First-principles data

Y5SbBi4 in Immm, neutral H interstitial, 30-atom cell, from the pure elements; hybrid DFT (HSE06) (remark: doubtful: it includes the strain energy of another functional's geometry); energy of formation 1.09 eV
cubic Ni4AgS8 in F-43m, cubic; PET-OMat-S (machine-learned potential) (remark: without LO-TO splitting); highest phonon wavenumber at q = 0 (without LO–TO splitting) 402 cm-1
rhombohedral YZr2Cu9 in R-3m, rhombohedral; HSE03 (remark: doubtful: the average over energy may be far from the value at the Fermi level itself, and can even change the other way); D(E) averaged from about 0.4 eV below to about 0.4 eV above EF 0.560 states/eV per atom
PtSSe, Sb substituting for Se (site 2 of 3) in a sheet, 1 in 9; r²SCAN+D3(BJ) (remark: doubtful); work function φ 5.49 eV
MgAgP in F-43m; DFT-PBEsol; heat of formation -0.35 eV per atom
antiperovskite MgCo3C in Pm-3m, Pb substituting for Mg, 1 in 8; DFT-PBEsol (remark: doubtful); D(E) averaged from about 0.4 eV below to about 0.4 eV above EF 0.882 states/eV per atom; total magnetic moment per cell 6.144 μ_B
c-boron nitride, point defect Cd_B, 1 out of 27; DFT (r2SCAN); total magnetic moment per cell 1 μ_B; largest local magnetic moment (spin contribution) 0.128 μ_B
InGaN2 in Cc, neutral Ga vacancy (site 2 of 2), 32-atom cell; N12; total magnetic moment per cell 3.001 μ_B; largest local magnetic moment (spin contribution) 0.563 μ_B
Cs2Rb2OAt2 in I4/mmm; r²SCAN+D4; cell volume per atom 44.7 Å³/atom
BaCuGa2 in Cmcm; DFT (r2SCAN); D(E) averaged from about 0.4 eV below to about 0.4 eV above EF 0.408 states/eV per atom; Hill shear modulus 27.14 GPa; VRH Young's modulus 69.40 GPa; VRH Poisson's ratio 0.279; longitudinal wave speed cL in a polycrystal 3.781 km/s; vt (polycrystal) 2.094 km/s
monoclinic In4AlGa3N2As6 in Cm, monoclinic; DFT (r2SCAN); heat of formation -0.32 eV per atom
HfWN2 in P-6; DFT (r2SCAN); heat of formation -1.20 eV per atom
SnSi4C3Ge2 in Imm2; r²SCAN+rVV10; heat of formation 0.23 eV per atom
V2MoFe in P4/mmm, Co substituting for Fe, 1 in 8; PBEsol+DMFT (remark: doubtful: the result may owe much to the strain of another method's geometry); maximum long-time d-shell magnetic moment in the paramagnetic phase 0.606 μ_B; largest instantaneous d-shell moment m_inst 1.875 μ_B
trigonal Ba3SrIr2O9 in P-3m1, trigonal; MACE-MPA-0 (machine-learned potential); B0 79 GPa
monoclinic Ag2HgSnS3Te in Cm, monoclinic, (010)-oriented surface, slab thickness = 12.3 Å; HISS; calculated min. direct gap 2.071 eV